CdCsDySe3 [Cmcm, No. 63] by r2SCAN+rVV10 -> bulk over shear modulus 1.51, longitudinal sound speed 3.01 km/s, transverse sound speed 1.79 km/s, mean sound speed 1.98 km/s, Debye temperature 188 K, minimum lattice thermal conductivity 0.37 W/(m K)
BaYNiS3 [Cmcm] by r2SCAN meta-GGA -> bulk over shear modulus 2.02, longitudinal sound speed 4.58 km/s, transverse sound speed 2.50 km/s, mean sound speed 2.79 km/s, Debye temperature 292 K, minimum lattice thermal conductivity 0.66 W/(m K)
TiMnCoPt [Pmmm] by r2SCAN meta-GGA (remark: metallic, and in good metals electrons carry most of the heat) -> bulk over shear modulus 2.30, longitudinal sound speed 4.92 km/s, transverse sound speed 2.58 km/s, mean sound speed 2.89 km/s, Debye temperature 358 K, minimum lattice thermal conductivity 0.97 W/(m K)
Pd2SnY2 [Immm, No. 71] by r2SCAN meta-GGA (remark: metallic, and in good metals electrons carry most of the heat) -> bulk over shear modulus 3.27, longitudinal sound speed 4.26 km/s, transverse sound speed 1.98 km/s, mean sound speed 2.23 km/s, Debye temperature 237 K, minimum lattice thermal conductivity 0.58 W/(m K)
PtGa3 [Cmcm] by r2SCAN meta-GGA (remark: metallic, and in good metals electrons carry most of the heat) -> bulk over shear modulus 3.00, longitudinal sound speed 4.09 km/s, transverse sound speed 1.97 km/s, mean sound speed 2.21 km/s, Debye temperature 258 K, minimum lattice thermal conductivity 0.68 W/(m K)
TaPd5Au2 [I4/mmm] by r2SCAN meta-GGA (remark: metallic, and in good metals electrons carry most of the heat) -> bulk over shear modulus 3.24, longitudinal sound speed 4.23 km/s, transverse sound speed 1.98 km/s, mean sound speed 2.23 km/s, Debye temperature 264 K, minimum lattice thermal conductivity 0.72 W/(m K)
Ba8Bi4OF2 [I4/mmm] by r2SCAN+rVV10 -> bulk over shear modulus 1.73, longitudinal sound speed 3.25 km/s, transverse sound speed 1.85 km/s, mean sound speed 2.06 km/s, Debye temperature 188 K, minimum lattice thermal conductivity 0.36 W/(m K)
C6H5N3 [P2_1/m, No. 11] by r2SCAN+rVV10 -> bulk over shear modulus 2.71, longitudinal sound speed 3.89 km/s, transverse sound speed 1.93 km/s, mean sound speed 2.17 km/s, Debye temperature 303 K, minimum lattice thermal conductivity 0.95 W/(m K)
Lu2NiSn6 [Cmmm] by r2SCAN meta-GGA (remark: metallic, and in good metals electrons carry most of the heat) -> bulk over shear modulus 1.62, longitudinal sound speed 3.83 km/s, transverse sound speed 2.23 km/s, mean sound speed 2.47 km/s, Debye temperature 257 K, minimum lattice thermal conductivity 0.56 W/(m K)
InLaS3 [P2_1/m, No. 11] by r2SCAN meta-GGA -> bulk over shear modulus 2.30, longitudinal sound speed 4.78 km/s, transverse sound speed 2.51 km/s, mean sound speed 2.81 km/s, Debye temperature 290 K, minimum lattice thermal conductivity 0.66 W/(m K)
GeIr2Mg4Sn [P-6m2, No. 187] by r2SCAN meta-GGA (remark: metallic, and in good metals electrons carry most of the heat) -> bulk over shear modulus 1.95, longitudinal sound speed 4.85 km/s, transverse sound speed 2.68 km/s, mean sound speed 2.98 km/s, Debye temperature 337 K, minimum lattice thermal conductivity 0.82 W/(m K)
BiY2 [I4/mmm, No. 139] by r2SCAN+rVV10 (remark: metallic, and in good metals electrons carry most of the heat) -> bulk over shear modulus 1.69, longitudinal sound speed 3.70 km/s, transverse sound speed 2.13 km/s, mean sound speed 2.37 km/s, Debye temperature 228 K, minimum lattice thermal conductivity 0.47 W/(m K)
CuIr5Y6 [Immm, No. 71] by r2SCAN meta-GGA (remark: metallic, and in good metals electrons carry most of the heat) -> bulk over shear modulus 2.70, longitudinal sound speed 4.20 km/s, transverse sound speed 2.09 km/s, mean sound speed 2.35 km/s, Debye temperature 257 K, minimum lattice thermal conductivity 0.63 W/(m K)
As2Pd4Y [P4_2/mnm, No. 136] by r2SCAN meta-GGA (remark: metallic, and in good metals electrons carry most of the heat) -> bulk over shear modulus 3.82, longitudinal sound speed 4.59 km/s, transverse sound speed 2.02 km/s, mean sound speed 2.28 km/s, Debye temperature 264 K, minimum lattice thermal conductivity 0.72 W/(m K)
As3SSc6Se2 [C2/m, No. 12] by r2SCAN meta-GGA (remark: metallic, and in good metals electrons carry most of the heat) -> bulk over shear modulus 1.49, longitudinal sound speed 6.02 km/s, transverse sound speed 3.58 km/s, mean sound speed 3.97 km/s, Debye temperature 435 K, minimum lattice thermal conductivity 0.99 W/(m K)
Sc5AsP4 [I4/m] by r2SCAN meta-GGA (remark: metallic, and in good metals electrons carry most of the heat) -> bulk over shear modulus 1.49, longitudinal sound speed 7.19 km/s, transverse sound speed 4.28 km/s, mean sound speed 4.74 km/s, Debye temperature 528 K, minimum lattice thermal conductivity 1.2 W/(m K)
Cu3Ga3Te4Se2 [Cc] by r2SCAN+rVV10 -> bulk over shear modulus 2.12, longitudinal sound speed 4.13 km/s, transverse sound speed 2.22 km/s, mean sound speed 2.48 km/s, Debye temperature 253 K, minimum lattice thermal conductivity 0.56 W/(m K)
PtRh6 [C2/m, No. 12] by r2SCAN meta-GGA (remark: metallic, and in good metals electrons carry most of the heat) -> bulk over shear modulus 1.84, longitudinal sound speed 5.93 km/s, transverse sound speed 3.33 km/s, mean sound speed 3.70 km/s, Debye temperature 458 K, minimum lattice thermal conductivity 1.2 W/(m K)
BaTb2Te4 [Pnma, No. 62] by r2SCAN+rVV10 -> bulk over shear modulus 1.96, longitudinal sound speed 3.39 km/s, transverse sound speed 1.87 km/s, mean sound speed 2.08 km/s, Debye temperature 189 K, minimum lattice thermal conductivity 0.37 W/(m K)
As4Ru6Sc [P-6m2, No. 187] by r2SCAN meta-GGA (remark: metallic, and in good metals electrons carry most of the heat) -> bulk over shear modulus 2.33, longitudinal sound speed 6.05 km/s, transverse sound speed 3.16 km/s, mean sound speed 3.53 km/s, Debye temperature 426 K, minimum lattice thermal conductivity 1.1 W/(m K)
Nb5Mo4Ru [P4/mmm] by r2SCAN meta-GGA (remark: metallic, and in good metals electrons carry most of the heat) -> bulk over shear modulus 2.69, longitudinal sound speed 6.00 km/s, transverse sound speed 2.99 km/s, mean sound speed 3.36 km/s, Debye temperature 392 K, minimum lattice thermal conductivity 1.0 W/(m K)
CaFeNi2O12P3 [Imma, No. 74] by r2SCAN+U -> bulk over shear modulus 1.86, longitudinal sound speed 7.42 km/s, transverse sound speed 4.16 km/s, mean sound speed 4.63 km/s, Debye temperature 610 K, minimum lattice thermal conductivity 1.7 W/(m K)
Sr7Hf(BO3)6 [R-3] by r2SCAN meta-GGA -> bulk over shear modulus 1.09, longitudinal sound speed 4.60 km/s, transverse sound speed 2.95 km/s, mean sound speed 3.25 km/s, Debye temperature 408 K, minimum lattice thermal conductivity 1.0 W/(m K)
MnZn6 [R-3m] by r2SCAN meta-GGA (remark: metallic, and in good metals electrons carry most of the heat) -> bulk over shear modulus 2.09, longitudinal sound speed 4.45 km/s, transverse sound speed 2.40 km/s, mean sound speed 2.68 km/s, Debye temperature 325 K, minimum lattice thermal conductivity 0.85 W/(m K)